* isolated P⁰–V⁰ atom pair, energetically most favorable electronic state identified: scalar-relativistic r²SCAN energy separation of the two lowest-lying electronic configurations found at an internuclear distance of 0.3 Å 0.61 eV, energy separation of the two lowest-lying electronic configurations found at an internuclear distance of 0.35 Å 0.11 eV, energy separation of the two lowest-lying electronic configurations found at an internuclear distance of 0.4 Å 0.68 eV, energy separation of the two lowest-lying electronic configurations found at an internuclear distance of 0.6 Å 0.91 eV, energy separation of the two lowest-lying electronic configurations found at an internuclear distance of 0.7 Å 0.34 eV, energy separation of the two lowest-lying electronic configurations found at an internuclear distance of 0.8 Å 0.22 eV